Computed values

(0001) surface of α-quartz SiO2 bearing 9.7 geminal silanols per nm², band of the antisymmetric Si-O stretch of OH bonded to Si (mixed with the bend of OH bonded to Si; 2 modes per cell) at the reacting site before the step O-H* + HfCl4 → O-HfCl3* + HCl, A_cell = 1.4 nm² by rev-vdW-DF2 (remark: not checked against measurements) -> infrared band strength per cell for out-of-plane polarisation 1.7 km/mol
originally bare monoclinic HfO2(-111) to which HCl has been added at 10.7 per nm², recoil ejection of HCl from the surface, HCl launched outward along the normal with 0.4301 eV, all its atoms at one velocity, no covalent anchoring, Cl sitting 2.95 Å lower than the highest atom, cell area 1.31 nm², 0 K, one run by r2SCAN molecular dynamics (remark: may be off, as the trajectory didn't conserve energy well) -> net rise of the HCl over the first 34.3 fs 0.51 angstrom, net rise of the HCl over the first 70.3 fs 1.01 angstrom, net rise of the HCl over the first 107.8 fs 1.5 angstrom, net rise of the HCl over the first 149.8 fs 2.01 angstrom, net rise of the HCl over the first 194.8 fs 2.52 angstrom, net rise of the HCl over the first 241.3 fs 3 angstrom